First-principles data

| Compound | System | Functional | Remark | Maximum Gibbs energy rise from the reactants or any minimum to a later transition state at 25 °C [kJ/mol] | log₁₀(k_TST/s⁻¹) per bond (25 °C, [etchant] = 1 M) |
|---|---|---|---|---|---|
| aqueous cleavage of the Si-H bond of SiH-H at an edge of a ten-atom, H-capped silicon cage mimicking a (100) face, by NH2O⁻ | explicit solvation by 3 further H2O, 1 mol dm⁻³ etchant, by an associative mechanism | ωB97M-V/C-PCM//B3LYP-D4 | this method missed its lab check | 68.7 | 0.8 |